rev-vdW-DF2 gives the sublimation 1/2 Ga2(C6H9F3NO)2(Me)4(s) → GaC8F3H15NO(g) (C6H9F3NO has SMILES CC(C)(C)N=C([O-])C(F)(F)F) (molecular crystal, space group P21/c, 2 formula units per primitive cell, hypothetical packing copied from the Al analogue, an ordered model of a disordered crystal) (remark: this method missed its lab check on differences between like compounds; this functional's sublimation energies depend on the pseudopotentials) a ΔE_sub (static, no vibrations) of 84.6 kJ/mol and an enthalpy of sublimation at 298 K, estimated as the static sublimation energy minus 2RT of 79.7 kJ/mol.
r2SCAN-D4//rev-vdW-DF2 predicts that solid Mg(tmeda)(hfac)2 (molecular crystal, space group C2/c, 2 formula units per primitive cell) (remark: the same calculation in rev-vdW-DF2 missed its lab check on differences between like compounds) has a ΔE_sub (static, no vibrations) of 115.0 kJ/mol, an enthalpy of sublimation at 298 K, estimated as the static sublimation energy minus 2RT of 110.1 kJ/mol and a ΔE_disp (D4 part of the static sublimation energy) of 69.6 kJ/mol.
PBE0-D4//rev-vdW-DF2 gives the sublimation In2(CH2SiMe3)4(OSiMe3)2(s) → In2(CH2SiMe3)4(OSiMe3)2(g) (CH2SiMe3 has SMILES C[Si](C)(C)[CH2-]) (molecular crystal, space group P-1, 2 formula units per primitive cell) (remark: the same calculation in rev-vdW-DF2 missed its lab check on differences between like compounds) a ΔE_sub (static, no vibrations) of 140.9 kJ/mol, an enthalpy of sublimation at 298 K, estimated as the static sublimation energy minus 2RT of 135.9 kJ/mol and a ΔE_disp (D4 part of the static sublimation energy) of 169.0 kJ/mol.
r2SCAN-D4//rev-vdW-DF2 gives solid Cu(C5H2F7N2)2 (C5H2F7N2 has SMILES N=C(C(F)=C([NH-])C(F)(F)F)C(F)(F)F) (molecular crystal, space group P21/c, 2 formula units per primitive cell) (remark: the same calculation in rev-vdW-DF2 missed its lab check on differences between like compounds) a ΔE_sub (static, no vibrations) of 132.4 kJ/mol, a molar sublimation enthalpy Δ_subH_m(298 K) of 128.1 kJ/mol and a ΔE_disp (D4 part of the static sublimation energy) of 73.0 kJ/mol.
r2SCAN-D4//rev-vdW-DF2 gives solid In(OtBu)3(C2H7N) (C2H7N has SMILES CNC) (molecular crystal, space group P21/c, 4 formula units per primitive cell, hypothetical packing copied from the Ga analogue, an ordered model of a disordered crystal) (remark: the same calculation in rev-vdW-DF2 missed its lab check on differences between like compounds; the real compound may be bridged, and far less volatile) a ΔE_sub (static, no vibrations) of 115.4 kJ/mol, an enthalpy of sublimation at 298 K, estimated as the static sublimation energy minus 2RT of 110.4 kJ/mol and a ΔE_disp (D4 part of the static sublimation energy) of 66.4 kJ/mol.
r2SCAN-D4//rev-vdW-DF2 gives solid Ir(C5H7O3)3 (C5H7O3 has SMILES COC(=O)C=C(C)[O-]) (molecular crystal, space group P-1, 2 formula units per primitive cell, hypothetical packing copied from the Al analogue) (remark: the same calculation in rev-vdW-DF2 missed its lab check on differences between like compounds) a ΔE_sub (static, no vibrations) of 131.4 kJ/mol, an enthalpy of sublimation at 298 K, estimated as the static sublimation energy minus 2RT of 126.4 kJ/mol and a ΔE_disp (D4 part of the static sublimation energy) of 81.9 kJ/mol.
PBE0-D4//rev-vdW-DF2 gives the sublimation reaction 1/2 Al2(NiPr2)2H4(s) = AlC6H16N(g) (molecular crystal, space group C2/c, 2 formula units per primitive cell) (remark: the same calculation in rev-vdW-DF2 missed its lab check on differences between like compounds) a ΔE_sub (static, no vibrations) of 150.6 kJ/mol and a molar sublimation enthalpy Δ_subH_m(298 K) of 143.7 kJ/mol.
PBE0-D4//rev-vdW-DF2 gives solid Ti(C5H4SiMe3)(C7H7) (C5H4SiMe3 has SMILES C[Si](C)(C)c1cc[cH-]c1, C7H7 has SMILES C1=CC=C[CH-]C=C1) (molecular crystal, space group P21/c, 4 formula units per primitive cell, hypothetical packing copied from the Zr analogue) (remark: the same calculation in rev-vdW-DF2 missed its lab check on differences between like compounds) a ΔE_sub (static, no vibrations) of 96.5 kJ/mol, a molar sublimation enthalpy Δ_subH_m(298 K) of 91.0 kJ/mol and a ΔE_disp (D4 part of the static sublimation energy) of 106.0 kJ/mol.
PBE0-D4//rev-vdW-DF2 predicts that solid Ru(C14H15)(C5Me5) (C14H15 has SMILES Cc1c2c(c(C)[c-]3cccc13)CCC2) (molecular crystal, space group P-1, 2 formula units per primitive cell) (remark: the same calculation in rev-vdW-DF2 missed its lab check on differences between like compounds) has a ΔE_sub (static, no vibrations) of 116.5 kJ/mol, an enthalpy of sublimation at 298 K, estimated as the static sublimation energy minus 2RT of 111.5 kJ/mol and a ΔE_disp (D4 part of the static sublimation energy) of 136.2 kJ/mol.
PBE0-D4//rev-vdW-DF2 predicts that solid Ti(C7H10FSi)Cl3 (C7H10FSi has SMILES C[Si](C)(F)[c-]1cccc1) (molecular crystal, space group P-1, 4 formula units per primitive cell) (remark: the same calculation in rev-vdW-DF2 missed its lab check on differences between like compounds) has a ΔE_sub (static, no vibrations) of 98.6 kJ/mol, an enthalpy of sublimation at 298 K, estimated as the static sublimation energy minus 2RT of 93.6 kJ/mol and a ΔE_disp (D4 part of the static sublimation energy) of 94.2 kJ/mol.
rev-vdW-DF2 gives the sublimation of Nb2Br10 (molecular crystal, space group P-1, 1 formula unit per primitive cell) (remark: this method missed its lab check on differences between like compounds; this functional's sublimation energies depend on the pseudopotentials) a ΔE_sub (static, no vibrations) of 155.8 kJ/mol, a molar sublimation enthalpy Δ_subH_m(298 K) of 150.8 kJ/mol, a static sublimation energy without molecular relaxation of 156.3 kJ/mol and a negative of the intramolecular strain energy in the crystal of -0.6 kJ/mol.
rev-vdW-DF2 gives the sublimation Ga2(C5H8N3)2(Me)4(s) → Ga2(C5H8N3)2(Me)4(g) (C5H8N3 has SMILES C1CN2CC[N-]C2=N1) (molecular crystal, space group P-1, 2 formula units per primitive cell, hypothetical packing copied from the Al analogue, an ordered model of a disordered crystal) (remark: this method missed its lab check on differences between like compounds; this functional's sublimation energies depend on the pseudopotentials) a ΔE_sub (static, no vibrations) of 144.3 kJ/mol, an enthalpy of sublimation at 298 K, estimated as the static sublimation energy minus 2RT of 139.4 kJ/mol, a static sublimation energy without molecular relaxation of 156.1 kJ/mol and a negative of the intramolecular strain energy in the crystal of -11.8 kJ/mol.
rev-vdW-DF2 gives solid Zr(C14H20NSi2)(NMe2) (C14H20NSi2 has SMILES C[Si](C)([N-][Si](C)(C)[c-]1cccc1)[c-]1cccc1) (molecular crystal, space group P21/c, 4 formula units per primitive cell) (remark: this method missed its lab check on differences between like compounds; this functional's sublimation energies depend on the pseudopotentials) a ΔE_sub (static, no vibrations) of 120.6 kJ/mol, an enthalpy of sublimation at 298 K, estimated as the static sublimation energy minus 2RT of 115.6 kJ/mol, a static sublimation energy without molecular relaxation of 123.1 kJ/mol and a negative of the intramolecular strain energy in the crystal of -2.5 kJ/mol.
rev-vdW-DF2 gives bulk solid HgBr2 (molecular crystal, space group Cmc21, 2 formula units per primitive cell) (remark: this method missed its lab check on differences between like compounds; this functional's sublimation energies depend on the pseudopotentials) a ΔE_sub (static, no vibrations) of 83.1 kJ/mol, a molar sublimation enthalpy Δ_subH_m(298 K) of 79.5 kJ/mol, a static sublimation energy without molecular relaxation of 97.2 kJ/mol and a negative of the intramolecular strain energy in the crystal of -14.1 kJ/mol.
r2SCAN-D4//rev-vdW-DF2 predicts that the sublimation In2(C7H13N2)2(Me)4(s) → In2(C7H13N2)2(Me)4(g) (C7H13N2 has SMILES CC(C)[N-]C1=NCCC1) (molecular crystal, space group P21/c, 2 formula units per primitive cell, hypothetical packing copied from the Al analogue) (remark: the same calculation in rev-vdW-DF2 missed its lab check on differences between like compounds; the real compound may be bridged, and far less volatile) has a ΔE_sub (static, no vibrations) of 127.9 kJ/mol, an enthalpy of sublimation at 298 K, estimated as the static sublimation energy minus 2RT of 123.0 kJ/mol and a ΔE_disp (D4 part of the static sublimation energy) of 85.7 kJ/mol.
r2SCAN-D4//rev-vdW-DF2 predicts that the sublimation 1/2 Sn2(NEt2)2(Me)4Cl2(s) → SnC6ClH16N(g) (molecular crystal, space group C2/c, 4 formula units per primitive cell) (remark: the same calculation in rev-vdW-DF2 missed its lab check on differences between like compounds) has a ΔE_sub (static, no vibrations) of 101.9 kJ/mol and an enthalpy of sublimation at 298 K, estimated as the static sublimation energy minus 2RT of 96.9 kJ/mol.
r2SCAN+rVV10//rev-vdW-DF2 gives the sublimation 1/2 Zn2(C6H10NS2)4(s) → ZnC12H20N2S4(g) (C6H10NS2 has SMILES S=C([S-])N1CCCCC1) (molecular crystal, space group P-1, 1 formula unit per primitive cell) (remark: the same calculation in rev-vdW-DF2 missed its lab check on differences between like compounds) a ΔE_sub (static, no vibrations) of 174.5 kJ/mol and an enthalpy of sublimation at 298 K, estimated as the static sublimation energy minus 2RT of 169.5 kJ/mol.
r2SCAN-D4//rev-vdW-DF2 gives the sublimation Cu2(C5H10NSe2)4(s) → Cu2(C5H10NSe2)4(g) (C5H10NSe2 has SMILES CCN(CC)C(=[Se])[Se-]) (molecular crystal, space group P21/c, 2 formula units per primitive cell) (remark: the same calculation in rev-vdW-DF2 missed its lab check on differences between like compounds) a ΔE_sub (static, no vibrations) of 246.2 kJ/mol, an enthalpy of sublimation at 298 K, estimated as the static sublimation energy minus 2RT of 241.3 kJ/mol and a ΔE_disp (D4 part of the static sublimation energy) of 138.4 kJ/mol.
r2SCAN+rVV10//rev-vdW-DF2 gives solid Pr(C5HMe4)3 (C5HMe4 has SMILES Cc1c(C)c(C)[cH-]c1C) (molecular crystal, space group R-3, 2 formula units per primitive cell) (remark: the same calculation in rev-vdW-DF2 missed its lab check on differences between like compounds) a ΔE_sub (static, no vibrations) of 160.3 kJ/mol and a molar sublimation enthalpy Δ_subH_m(298 K) of 156.0 kJ/mol.
PBE0-D4//rev-vdW-DF2 predicts that the sublimation 1/6 Al6(C3H7N)6H6(s) → AlC3H8N(g) (C3H7N has SMILES CC(C)[N-2]) (molecular crystal, space group P-1, 4 formula units per primitive cell) (remark: the same calculation in rev-vdW-DF2 missed its lab check on differences between like compounds) has a ΔE_sub (static, no vibrations) of 558.8 kJ/mol and an enthalpy of sublimation at 298 K, estimated as the static sublimation energy minus 2RT of 553.9 kJ/mol.
PBE0-D4//rev-vdW-DF2 predicts that solid In(C7H9O2)3 (C7H9O2 has SMILES CC(=O)C1=C([O-])CCC1) (molecular crystal, space group P21/c, 4 formula units per primitive cell, hypothetical packing copied from the Al analogue) (remark: the same calculation in rev-vdW-DF2 missed its lab check on differences between like compounds) has a ΔE_sub (static, no vibrations) of 168.2 kJ/mol, an enthalpy of sublimation at 298 K, estimated as the static sublimation energy minus 2RT of 163.2 kJ/mol and a ΔE_disp (D4 part of the static sublimation energy) of 174.6 kJ/mol.
PBE0-D4//rev-vdW-DF2 gives the sublimation 1/2 Zn2(C5Me5)2(s) → ZnC10H15(g) (molecular crystal, space group P-1, 2 formula units per primitive cell) (remark: the same calculation in rev-vdW-DF2 missed its lab check on differences between like compounds) a ΔE_sub (static, no vibrations) of 206.7 kJ/mol and a molar sublimation enthalpy Δ_subH_m(298 K) of 201.0 kJ/mol.
PBE0-D4//rev-vdW-DF2 gives solid ZrBr4 (molecular crystal, space group Pa-3, 8 formula units per primitive cell, hypothetical packing copied from the Ti analogue) (remark: the same calculation in rev-vdW-DF2 missed its lab check on differences between like compounds; the real compound may be bridged, and far less volatile) a ΔE_sub (static, no vibrations) of 71.4 kJ/mol, a molar sublimation enthalpy Δ_subH_m(298 K) of 66.5 kJ/mol and a ΔE_disp (D4 part of the static sublimation energy) of 79.8 kJ/mol.
r2SCAN+rVV10//rev-vdW-DF2 gives the sublimation Zr2(C8H13O3)2(OiPr)6(s) → Zr2(C8H13O3)2(OiPr)6(g) (C8H13O3 has SMILES CC([O-])=CC(=O)OC(C)(C)C) (molecular crystal, space group P-1, 2 formula units per primitive cell) (remark: the same calculation in rev-vdW-DF2 missed its lab check on differences between like compounds) a ΔE_sub (static, no vibrations) of 190.7 kJ/mol and a molar sublimation enthalpy Δ_subH_m(298 K) of 187.7 kJ/mol.
r2SCAN+rVV10//rev-vdW-DF2 gives solid Zn(C9H16NO)2 (C9H16NO has SMILES CCCCN=C(C)C=C(C)[O-]) (molecular crystal, space group P-1, 2 formula units per primitive cell) (remark: the same calculation in rev-vdW-DF2 missed its lab check on differences between like compounds) a ΔE_sub (static, no vibrations) of 153.2 kJ/mol and a molar sublimation enthalpy Δ_subH_m(298 K) of 149.1 kJ/mol.
rev-vdW-DF2 gives solid Al(iPr-guan)3 (molecular crystal, space group P-1, 2 formula units per primitive cell, hypothetical packing copied from the In analogue) (remark: this method missed its lab check on differences between like compounds; this functional's sublimation energies depend on the pseudopotentials) a ΔE_sub (static, no vibrations) of 150.5 kJ/mol, a molar sublimation enthalpy Δ_subH_m(298 K) of 147.0 kJ/mol, a static sublimation energy without molecular relaxation of 156.6 kJ/mol and a negative of the intramolecular strain energy in the crystal of -6.1 kJ/mol.
PBE0-D4//rev-vdW-DF2 predicts that solid Fe(C4H6)(CO)3 (C4H6 has SMILES C=CC=C) (molecular crystal, space group P212121) (remark: the same calculation in rev-vdW-DF2 missed its lab check on differences between like compounds) has a ΔE_sub (static, no vibrations) of 63.8 kJ/mol, a molar sublimation enthalpy Δ_subH_m(298 K) of 58.4 kJ/mol and a ΔE_disp (D4 part of the static sublimation energy) of 67.1 kJ/mol.
PBE0-D4//rev-vdW-DF2 gives the sublimation 1/2 Zn2(C10H12NO)2(Et)2(s) → ZnC12H17NO(g) (C10H12NO has SMILES CC(C)N=c1cccccc1[O-]) (molecular crystal, space group P-1, 1 formula unit per primitive cell) (remark: the same calculation in rev-vdW-DF2 missed its lab check on differences between like compounds) a ΔE_sub (static, no vibrations) of 114.6 kJ/mol and an enthalpy of sublimation at 298 K, estimated as the static sublimation energy minus 2RT of 109.6 kJ/mol.
rev-vdW-DF2 predicts that bulk solid Sc(C5H5)3 (molecular crystal, space group P212121, 4 formula units per primitive cell, hypothetical packing copied from the Yb analogue) (remark: this method missed its lab check on differences between like compounds; this functional's sublimation energies depend on the pseudopotentials) has a ΔE_sub (static, no vibrations) of 117.7 kJ/mol, a molar sublimation enthalpy Δ_subH_m(298 K) of 112.2 kJ/mol, a static sublimation energy without molecular relaxation of 120.0 kJ/mol and a negative of the intramolecular strain energy in the crystal of -2.3 kJ/mol.
PBE0-D4//rev-vdW-DF2 gives solid In(C13H20N2O2)Cl (C13H20N2O2 has SMILES CC([O-])=CC(C)=NCCCN=C(C)C=C(C)[O-]) (molecular crystal, space group P-1, 4 formula units per primitive cell) (remark: the same calculation in rev-vdW-DF2 missed its lab check on differences between like compounds) a ΔE_sub (static, no vibrations) of 142.8 kJ/mol, an enthalpy of sublimation at 298 K, estimated as the static sublimation energy minus 2RT of 137.8 kJ/mol and a ΔE_disp (D4 part of the static sublimation energy) of 130.6 kJ/mol.
rev-vdW-DF2 gives the sublimation 1/2 Ga2(C3H7S)6(s) → GaC9H21S3(g) (C3H7S has SMILES CC(C)[S-]) (molecular crystal, space group P-1, 1 formula unit per primitive cell, hypothetical packing copied from the Al analogue, an ordered model of a disordered crystal) (remark: this method missed its lab check on differences between like compounds; this functional's sublimation energies depend on the pseudopotentials) a ΔE_sub (static, no vibrations) of 143.2 kJ/mol and an enthalpy of sublimation at 298 K, estimated as the static sublimation energy minus 2RT of 138.3 kJ/mol.
r2SCAN-D4//rev-vdW-DF2 predicts that solid Hf(C17H33N2Si2)(Me) (C17H33N2Si2 has SMILES CC(C)(C)[N-][Si](C)(C)c1cc[c-]([Si](C)(C)[N-]C(C)(C)C)c1) (molecular crystal, space group P21/c, 4 formula units per primitive cell, hypothetical packing copied from the Zr analogue) (remark: the same calculation in rev-vdW-DF2 missed its lab check on differences between like compounds) has a ΔE_sub (static, no vibrations) of 105.8 kJ/mol, an enthalpy of sublimation at 298 K, estimated as the static sublimation energy minus 2RT of 100.9 kJ/mol and a ΔE_disp (D4 part of the static sublimation energy) of 78.4 kJ/mol.